low-density amorphous InGaZnO4 (5.53 g/cm³), O atom (bonded to 1 In, 1 Ga and 2 Zn; 2.10 Å from the defect) at an O vacancy with one H 4.3 Å away (charge +1; as H on metal; the missing O was bonded to 3 Ga and 1 Zn; the metals nearest to the vacant site are Ga at 2.1 Å, Zn at 2.2 Å, Ga at 2.4 Å, Ga at 2.5 Å and Ga at 3.1 Å)
functional: r2SCAN
remark: not checked against measurements; a learned potential made the glass; the structure isn't a minimum in HSE06; without the cell's charged background, about 0.2 eV higher per unit of positive charge; with the core hole its sign may differ
initial-state O 1s binding energy relative to the average for oxygen in the defect-free film: 0.26 eV
initial-state oxygen 1s core-electron binding energy minus that of the same atom without the defect: 0.34 eV

HfO2(001) (monoclinic, hydroxylated, bridging OH at 7.6 nm⁻²), surface O atom (bonded to 2 Hf; 0.8 Å below the adsorbate-free surface's top heavy atom) beside reacted hexafluorobutadiene (turned into C4HF6 (with H from the slab, on Hf and O)), coverage 0.95 per nm²
functional: r2SCAN+rVV10
remark: other products may be lower
shortest O–Hf bond length: 1.96 Å
largest bonded O–Hf distance: 2.02 Å

iron adatom on zinc (0001)
functional: transition-state theory on r2SCAN+rVV10
remark: this method missed its lab check on barriers; only a scale, as the barrier is under 3 kT
hopping rate per path in the easiest direction at 25 °C: 3.8e+11 s⁻¹
hopping rate per path in the easiest direction at 100 °C: 5.7e+11 s⁻¹
hopping rate per path in the easiest direction at 250 °C: 8.9e+11 s⁻¹
hopping rate per path in the easiest direction at 400 °C: 1.1e+12 s⁻¹

α-Al2O3 (space group R-3c), Co on Al's site, charge -2, spin 1, about C3 symmetry, nucleus: Al with 6 O at 1.80 to 2.08 Å, 2.72 Å from the atom with the most spin, mean of 3 alike
functional: HSE06
quadrupole coupling constant CQ(²⁷Al): -3.07 MHz
electric field gradient asymmetry parameter: 0.74
atomic spin population (Voronoi partitioning): -0.002 electrons
p-projected spin magnetization within the atom's PAW sphere: -0.001 electrons
d-projected spin magnetization within the atom's PAW sphere: -0.001 electrons

HF attack on a Ge(OH)3-OSiH3 cluster representing oxidized SiGe with Ge–O bond rupture in aqueous medium, 2 further explicit waters, etchant at 1 mol/L, associative path
functional: LC-ωPBE-D3(BJ)/SMD//B3LYP-D4
remark: this method missed its lab check
Gibbs free energy of activation ΔG‡ at 25 °C for the greatest climb from the reactants or any previously reached minimum: 41.1 kJ mol⁻¹
decadic logarithm of the Eyring–Polanyi rate per bond in s⁻¹ at 25 °C with etchant at 1 mol dm⁻³: 5.6

ZrO2 on Al2O3 (both amorphous), O atom (bonded to 3 Zr at 2.12 to 2.26 Å; 4.5 Å from the defect's centre; 3.6 Å into the amorphous ZrO2 from the other interface) at an O vacancy (charge +2; 4.1 Å into the amorphous ZrO2 from the interface) in a stack
functional: r2SCAN ΔSCF on HSE06 geometries
remark: atoms' shifts narrowly missed their lab check; one small model of the interface; includes a wider rearrangement of the stack
EB − ⟨EB⟩ for O 1s (average taken inside the amorphous ZrO2 without the defect): 0.07 eV

beta-Ga2O3 (space group No. 12), C-C pair (C_O–C_O), charge +1, spin 1/2, on the O site with 3 Ga at a mean 1.91 Å and the O site with 3 Ga at a mean 1.91 Å, about Ci symmetry, nucleus: C with 1 C at 1.30 Å and 2 Ga at 1.97 to 2.13 Å, part of the defect and with the most spin, mean of 2 alike
functional: HSE06
¹³C Fermi contact term a: -4.92 MHz
dipolar part of the ¹³C hyperfine interaction, (A∥ − A_iso)/2: 24.2 MHz
atomic spin population (Voronoi partitioning): 0.236 electrons
s-projected spin magnetization within the atom's PAW sphere: 0.003 electrons
p-projected spin magnetization within the atom's PAW sphere: 0.115 electrons

the aqueous cleavage of the Hf-O bond of Hf(OH)F2-OHf(OH)3 (a cluster model of HfO2) by HF with H3O⁺, 3 further explicit waters, etchant at 1 mol/L, its parts already together, a path on which the metal first binds the new group
functional: ωB97M-V/C-PCM//B3LYP-D4
remark: this method missed its lab check; the metal has fewer neighbors than in many solids, so may react far more easily than its film; the metal may hold too few waters; ωB97M-V's barriers on metals are below measured ones; forms with a further bridge, which can be much lower, were left out
Gibbs free energy of activation ΔG‡ at 25 °C for the greatest climb from the reactants or any previously reached minimum: 45.0 kJ mol⁻¹
log10(k_Eyring/s⁻¹) per bond at 25 °C with 1 mol/L pre-associated etchant: 4.9

unpassivated Au(111) surface, reaction H2O → OH* + H* (dissociative adsorption), 1.16 nm² cell
functional: RPBE//r2SCAN+rVV10
remark: not checked against measurements
reactant adsorption energy (negative if bound): 0.09 eV
energy change on going from the separated reactants to the product: 2.06 eV
reaction energy at the most stable site found, from separated reactants to product: 2.02 eV

metal-insulator-metal stack (monoclinic HfO2(001), Ti3AlC(001) electrodes), Al atom (bonded to 1 O at 1.86 Å and 7 Ti at 2.79 to 3.07 Å; bonded to the added O; in the electrode's outer plane) at interstitial O (1.9 Å into the monoclinic HfO2(001) from the electrode's outer plane) in a stack
functional: PBEsol ΔSCF on r2SCAN geometries
remark: atoms' shifts narrowly missed their lab check; one small model of the interface; the stack's own moments are left out
Al 2p core-electron binding energy (CEBE) from the Fermi level, with one-line calibration to experiment: 73.13 eV

single Mg_ad on Si(111) with all top-layer Si atoms singly Cl-terminated
functional: PBEsol
remark: the same calculation in r2SCAN+rVV10 missed its lab check on barriers; the adatom is metastable, as it's lower once it enters or rearranges the surface
adatom migration barrier for hopping in the most favourable direction: 0.283 eV

gas-phase dissociation SeCl(OtBu)⁻ → SeCl + OtBu⁻
functional: ωB97M-V//ωB97X-D3(BJ)
remark: not checked against measurements
dissociation energy at 0 K: 2.25 eV

4H-SiC, Al-O pair (Al_Si–O_C), 4H polytype, charge 0, spin 1/2, on the hexagonal site of C and the quasi-cubic site of Si, about C1 symmetry, nucleus: Si with 3 C at 1.85 to 1.86 Å, with the most spin
functional: r2SCAN on HSE06 geometries
remark: the isotropic part lacks core polarization
²⁹Si isotropic hyperfine coupling constant: -409 MHz
anisotropic ²⁹Si hyperfine constant b (A∥ = a + 2b): -64.7 MHz

near-interface Ga dangling bond backed by three N, SiO2 on the polar faces of Al0.25Ga0.75N, 0.6 Å into the Al0.25Ga0.75N from interface 1, the metal face, (0001), of Al0.25Ga0.75N against SiO2, total charge 0, reaction: Ga• + HCl → Ga-Cl + H
functional: LC-ωPBE
remark: one path at one site in one model; not checked against measurements
asymptotic reaction energy (separated reactants to separated products): -0.08 eV

alpha-cristobalite SiO2 (101) surface carrying 4.9 × 10¹⁴ single silanols/cm², band of the O-H stretch of OH bonded to Hf (the 2nd highest in wavenumber of 3 such; one mode per cell) at the reacting site before the step Hf-O-H* + AlMe3 → Hf-O-AlMe2* + CH4 (earlier: HfCl4 binds at O-H and loses Cl as HCl, then H2O replaces the grafted group's Cl with OH, releasing HCl (three times)), 1.6 nm² cell
functional: PBEsol
remark: not checked against measurements; rough, from few k-points
integrated IR absorption intensity per cell, summed over both in-plane polarisations: 140 km/mol

surface reaction MoO2Br2_ads → MoOBr2_ads + O_ads on Mo(321) with 7.2 × 10¹⁴ cm⁻² of preadsorbed CO, 1.11 nm² cell
functional: RPBE//rev-vdW-DF2
remark: the layer rearranges into a higher form than its reference, and a lower one may exist; it may split as it lands
Ea from the adsorbed reactant: 0.66 eV

IrAl (space group No. 221), K substituting for Ir
functional: r2SCAN
K Bader charge: 0.40 e
K magnetic moment: 0 μB
Ω_rel: 11.4 Å3
shortest K-Al interatomic distance: 2.69 Å
shortest K-Ir interatomic distance: 3.03 Å

monoclinic ZrO2 (space group P21/c), Pd on Zr's site, charge -3, spin 1/2, about C1 symmetry, nucleus: Zr with 7 O at 2.06 to 2.32 Å, 2.93 Å from the atom with the most spin
functional: r2SCAN on HSE06 geometries
remark: not checked against measurements
quadrupole interaction constant eQV_zz/h for zirconium-91: 18.4 MHz

SiH2(OH)–H in an aqueous environment, before any attack on the bond shown by the dash
functional: B3LYP-D4/C-PCM
r(Si–H_leaving): 1.485 Å

initial intermediate in the rupture of the Si-N bond of Si(NH2)2(OH)-NHSiH3, a molecular model of silicon nitride, by the HF2⁻ anion in water, 4 further explicit waters, etchant at 1 mol/L, associative path; at this point: adduct
functional: ωB97M-V/SMD//B3LYP-D4
WBI of the Si–N bond to the leaving group: 0.75
intrinsic atomic orbital partial charge on the central silicon atom: 1.81 e
q_IAO(leaving N): -1.19 e
Si–F Wiberg index for the newly created bond: 0.47

Cd-alloyed BaZrO3 perovskite with 1 Cd on the Ba sublattice per 8 formula units, stress-free, space group Pm, pseudocubic axes a ≤ b ≤ c
functional: r2SCAN+rVV10
remark: not checked against measurements
cell length a: 4.170 Å
cell length b: 4.179 Å
unit cell parameter c: 4.183 Å
V_cell/Z: 72.89 Å3
average cation–anion–cation bond angle between linked octahedra: 166.7 °
largest absolute difference between a cell angle and 90°: 0.3 °

amorphous In-Ga-Zn oxide (In:Ga:Zn = 1:1:4), Zn atom (bonded to 5 O; 3.63 Å from the defect) at an O vacancy holding one H (charge +1; as H on metal; the missing O was bonded to 1 Ga and 2 Zn; nearest metals Ga at 1.8 Å, Zn at 2.1 Å, Zn at 2.8 Å, Zn at 3.2 Å and Zn at 3.3 Å)
functional: LAK on r2SCAN geometries
remark: such values missed their lab check; a learned potential made the glass
⁶⁷Zn NMR quadrupolar coupling parameter C_Q: -20.9 MHz

an extra Mo atom in hydrogenated amorphous carbon (a-C:H) with 36% H, charge 0, mean over cells
functional: HSE06 on r2SCAN geometries
remark: not checked against measurements; the glass is a bond-switching model; an electronic state is unsure; may be too low, as a lower state was found
diffusion barrier for 10 Å of travel starting at the global-minimum site: 3.96 eV

aqueous conversion of [Cu(HO2)(H2O2)(O2)(H2O)] (square planar, triplet, ligand bound by 2 O and 1 OH, protonated at O ×2 and coordinated O) to [Cu(HO2)(H2O2)(O2)(H2O)] (square pyramidal, singlet, ligand bound by 3 O and 1 OH, protonated at O ×2 and coordinated O), ligand, in any protonation state: peroxide
functional: LC-ωPBE-D3(BJ)/SMD//B3LYP-D4 with no outer waters
remark: not checked against measurements; a ligand is largely a radical, so the oxidation state is only formal
standard free energy change ΔG° at 25 °C: 39.1 kJ mol⁻¹